DFT results

| formula | system | functional | remark | shortest Mn–Te bond length, q = -1 [Å] | magnitude of the Mn displacement from its lattice site for defect charge -1 [Å] |
|---|---|---|---|---|---|
| alpha-arsenic(III) telluride | Mn replacing As, Wyckoff position 4i, 6-fold coordinated by Te, average bond length 2.88 Å | DD-RSH-CAM | this charge state isn't settled | 2.86 | 0.11 |